Calculated properties

Task: estimate the HISS result for the (11-20) surface of Pt2Pd7 [P-31m] (9.5 Å film).
Answer: WF 5.19 eV

Q: What does TASK give for the $\mathrm{Ni_{Bi}}$ defect (site 2 of 2) in triclinic bismuth orthotantalate (with 25% nickel)?
A: The total spin magnetic moment of the cell is 0.997 μ_B and the largest atomic spin magnetic moment is 0.811 μ_B.

Q: What does r2SCAN+SOC give for a (311)-oriented surface of fluorite-type radium difluoride (9.5 Å thick film)?
A: The surface formation energy is 0.71 J/m².

Task: estimate the hybrid DFT (HSE06) result for the (110) surface of Cs4CrTe4 [I-42m] (15.9 Å film) (remark: doubtful: the step to a band edge, which was taken from another method's bands, may not hold here).
Answer: EA 2.90 eV

Q: What does rev-vdW-DF2 give for a neutral Ge vacancy (site 7 of 7) in Ge7C [Imm2] (32-atom cell, Ge-rich) (remark: doubtful: it includes the strain energy of another functional's geometry)?
A: The formation energy E$_{f}$ is 0.35 eV.

Task: estimate the r2SCAN+rVV10 result for the $\mathrm{Ni_{Cu}}$ defect in CuSnSb [F$\bar{4}$3m, No. 216] (sublattice concentration 1/8) (remark: doubtful).
Answer: substitutional energy -0.52 eV

Task: estimate the BLYP result for Mo substituting for Zn in ZnGa2O4 [I41/amd] (1 in 4) (remark: doubtful: the moment doesn't fit the electron count, so bands are partly filled on this k-mesh).
Answer: total spin magnetic moment of the cell 3.708 μ_B and largest atomic spin magnetic moment 2.844 μ_B

Task: estimate the DFT-PBEsol result for a (010)-oriented surface of ordered Zr$_{0.6}$Ti$_{0.4}$N [Immm, No. 71] (6.7 Å thick film) (remark: doubtful).
Answer: near-Fermi-level density of states (DOS, window half-width ≈ 0.2 eV) 0.444 states/eV per atom

Task: estimate the DFT-PBEsol result for a neutral O interstitial in KGeO6I [P312] (27-atom cell, from the pure elements).
Answer: formation energy E$_{f}$ 1.50 eV

Task: estimate the hybrid DFT (HSE06) result for Pb$_{8}$Sn$_{2}$S$_{5}$Te$_{5}$ [P1, No. 1].
Answer: calculated widest DOS gap near the Fermi level E$_{F}$ 0.854 eV and calculated energy separation between the highest filled and lowest empty states 0.854 eV

Task: estimate the hybrid DFT (HSE06) result for the $\mathrm{V_{Al}}^{0}$ defect in Ni$_{2}$ZnAl$_{2}$ [P$\bar{3}$m1, No. 164] (30-atom cell, chemical potentials of the pure elements) (remark: doubtful: it includes the strain energy of another functional's geometry).
Answer: formation energy E$_{f}$ 3.22 eV

Q: What does DFT-PBEsol give for a (100)-oriented surface of YRu$_{2}$CP [Cmcm, No. 63] (7.5 Å thick film)?
A: The surface formation energy is 2.31 J/m².

Q: What does DFT (r2SCAN) give for a sheet of WMoVSe6 [Cm] (1 layer)?
A: The EA is 5.18 eV.

Q: What does vdW-DF3-opt1 give for a (110)-oriented surface of YScPd$_{2}$ [Fm$\bar{3}$m, No. 225] (7.1 Å thick film)?
A: The WF is 3.66 eV.

Task: estimate the hybrid DFT (HSE06) result for Au$_{6}$InSn$_{3}$ [Cmc2$_{1}$, No. 36].
Answer: near-Fermi-level density of states (DOS, window half-width ≈ 0.4 eV) 0.311 states/eV per atom

Q: What does AM05 give for Nb2PtAl3 [R-3m]?
A: The near-Fermi-level density of states (DOS, window half-width ≈ 0.4 eV) is 0.525 states/eV per atom.